DFT results

When a hafnium atom occupying a palladium lattice site (site 1 of 2) in D022 Pd3Nb (substituted fraction x = 1/27) is calculated with DFT-HSE06, the density of electronic states g(E) within roughly 0.4 eV on either side of the Fermi level is 0.390 states/eV per atom. We ran HSEsol on a boron atom occupying a carbon lattice site (site 4 of 6) in ordered SnSi2.5Ge0.5C3 [R3m] (substituted fraction x = 1/18) and found that its density of electronic states g(E) within roughly 0.4 eV on either side of the Fermi level is 0.042 states/eV per atom. When a gallium atom occupying a silicon lattice site in Sc7Si2Te2 [Imm2] (substituted fraction x = 1/6) is calculated with DFT-PBEsol, the density of electronic states g(E) within roughly 0.4 eV on either side of the Fermi level is 1.015 states/eV per atom. We ran r2SCAN+rVV10 on neutral interstitial nitrogen in RhMnAsO [P4/nmm] (32-site supercell) and found that its density of electronic states g(E) within roughly 0.4 eV on either side of the Fermi level is 0.209 states/eV per atom, its spin polarization near the Fermi level is 4.38 %, its cell spin magnetic moment is 2.144 μB and its largest local magnetic moment (spin contribution) is 4.104 μB. We ran DFT-HSE06 on Nb substituting for Sc (next to 2 Hf, 9 Sc and 1 Zr) in Sc8Hf2Zr [P-1] (1 in 24) and found that its density of electronic states g(E) within roughly 0.4 eV on either side of the Fermi level is 1.054 states/eV per atom. We ran BLYP on Nb3Te [Pm-3n] and found that its density of electronic states g(E) within roughly 0.4 eV on either side of the Fermi level is 0.611 states/eV per atom. We ran DFT-r2SCAN on Te substituting for Se (site 2 of 2) in Y8CuSe7 [I4/mmm] (1 in 14) and found that its density of electronic states g(E) within roughly 0.4 eV on either side of the Fermi level is 0.433 states/eV per atom. When Tl3Lu5 [P63/mcm] is calculated with DFT-r2SCAN, the density of electronic states g(E) within roughly 0.4 eV on either side of the Fermi level is 0.848 states/eV per atom. When ordered MnAsSe2.5S1.5 [P1] is calculated with r2SCAN+rVV10, the density of electronic states g(E) within roughly 0.4 eV on either side of the Fermi level is 0.261 states/eV per atom, the spin polarization near the Fermi level is 8.25 %, the largest local magnetic moment (spin contribution) is 3.080 μB and the alloy formation enthalpy from the C2/m parent compounds MnAsSe4 and MnAsS4 is 8.101 meV/atom. When NiPt2Fe9 [P4/mmm] is calculated with TM, the density of electronic states g(E) within roughly 0.4 eV on either side of the Fermi level is 0.985 states/eV per atom, the spin polarization near the Fermi level is -49.08 % and the largest local magnetic moment (spin contribution) is 2.734 μB. When Ni7Pd5 [C2/m] is calculated with DFT-r2SCAN, the density of electronic states g(E) within roughly 0.4 eV on either side of the Fermi level is 0.991 states/eV per atom, the spin polarization near the Fermi level is -72.26 % and the largest local magnetic moment (spin contribution) is 1.010 μB. We ran HLE17 on the neutral vanadium vacancy (site 2 of 2) in GaV3N [Cmcm] (30-site supercell) and found that its density of electronic states g(E) within roughly 0.4 eV on either side of the Fermi level is 0.819 states/eV per atom.